DFT results

* gaseous OsBr⁺, quintet, cation of: osmium monobromide: ωB97X-D3(BJ) Os–Br distance 2.261 Å